{"formula": "AlCuI4", "sg": "P-42c", "xc": "HSE06", "net spin moment [μ_B/atom]": 0.00}
{"formula": "La4ThO5Te3", "sg": "P4/nmm", "xc": "r2SCAN", "ρ [g cm⁻³]": 7.13, "energy above the convex hull of competing phases [meV atom⁻¹]": 28, "E_coh per atom [eV per atom]": 6.49}
{"formula": "Hg3B2F8S2", "sg": "I-4", "xc": "HSE06+D3", "computed direct band gap [eV]": 1.62, "computed SOC-corrected band gap [eV]": 1.59, "ρ [g cm⁻³]": 5.70, "energy above the convex hull of competing phases [meV atom⁻¹]": 107}
{"formula": "HeLu12N6", "sg": "P-6m2", "xc": "r2SCAN", "ρ [g cm⁻³]": 10.84, "E_coh per atom [eV per atom]": 5.40, "DOS at the Fermi level [per eV per atom]": 0.315}
{"formula": "Ir2AlO6", "sg": "P42/mnm", "case": "face: (1 1 0), rich: O", "xc": "r2SCAN", "surface energy of the most stable (110) termination in the O-rich limit [J m-2]": 1.34}
{"formula": "Li5AlO4", "sg": "Pmmn", "xc": "DD-r2SCANH", "computed bandgap energy [eV]": 9.04}
{"formula": "W2HfMg3Li2O12", "sg": "R3", "xc": "r2SCAN+U", "B0 [GPa]": 139}
{"formula": "CuNa3Se2", "sg": "R-3c", "xc": "r2SCAN", "B0 [GPa]": 26}
{"formula": "Pt5Si4", "sg": "P21/m", "xc": "r2SCAN", "B0 [GPa]": 184}
{"formula": "selenium disulfide", "sg": "C2", "xc": "r2SCAN+rVV10", "net spin moment [μ_B/atom]": 0.00}
{"formula": "Ir2YK3Te6", "sg": "C2/m", "xc": "HSE06", "computed bandgap energy [eV]": 1.53}
{"formula": "Zr5Te4", "sg": "I4/m", "xc": "r2SCAN", "specific surface energy of the easiest face in its most favourable termination [J m-2]": 0.49, "work function ϕ of the energetically favoured termination of the easiest-to-form crystal face [eV]": 3.57}
{"formula": "NbTaC2", "sg": "Fd-3m", "case": "(100) surface", "xc": "r2SCAN", "surface formation energy [J m-2]": 1.56}
{"formula": "iridium diarsenide", "sg": "Fdd2", "xc": "r2SCAN", "E_form [eV per atom]": -0.54}
{"formula": "MgZn2Te3", "sg": "I-4m2", "xc": "an optimally tuned hybrid (PBE-based)", "tuned short-range Fock exchange fraction α [%]": 38.2, "mean-square spread of the Wannier orbital chosen for optimal tuning [Å²]": 2.88}
{"formula": "Ru3V", "sg": "P-3m1", "xc": "r2SCAN", "remark": "the magnetic order is undecided", "max. atomic moment [μ_B]": 1.03, "μ_0M_s [T]": 0.00, "absolute DOS spin polarization at EF [%]": 0.00, "ferromagnetic stabilization energy relative to the lowest competing magnetic order [meV per magnetic atom]": -4}